{"formula": "L12 Ti3Al", "sg": "Pm-3m", "xc": "r2SCAN", "magnitude of the spin polarisation of the Fermi-level density of states [%]": 0.00}
{"formula": "Si2AsH4", "sg": "Fddd", "case": "(021) surface", "xc": "r2SCAN", "specific surface energy [J m⁻²]": 0.27}
{"formula": "lithium magnesium aluminum telluride (LiMg15Al2Te18)", "sg": "#2", "xc": "r2SCAN", "bulk modulus B0 [GPa]": 29}
{"formula": "MnAg3In2 intermetallic", "sg": "#6", "case": "(0 1 0) surface, slab: large", "xc": "RPBE", "RPBE ΔE_ads(*H) [eV]": 0.24, "energy of adsorption of CO (GGA-RPBE) [eV]": -0.69, "RPBE-calculated ΔE_ads(H) − ΔE_ads(CO) [eV]": 0.93}